With r2SCAN+rVV10, we obtain for tricarbonyl(trimethylenemethane)ruthenium adsorbed on a full inhibitor layer of pinacolborane (bound by HBpin + H* → BC6H12O2* + H2; 1.7 per nm²), less one molecule per cell, on amorphous Si3N4 with surface densities of 4.3 NH2 and 4.3 NH per nm² (1.16 nm² cell) (remark: one patch of a glass that a learned potential made; the slab has a lower form) a shortest distance from the molecule's C to the surface's H of 2.33 angstrom, a z-position of the precursor Ru relative to the top heavy atom of the undisturbed layer of -1.3 angstrom and a net Bader charge on the adsorbed molecule of -0.01 e.